Computed values

Calculations on Ti2V2Si3Hf [Pm] with r²SCAN (remark: doubtful: it includes the strain energy of another functional's geometry) yield a heat of formation of -0.39 eV per atom.
With GGA-PBE, we obtain for La2Cu9Mn3As7 [Pm] a heat of formation of -0.35 eV per atom.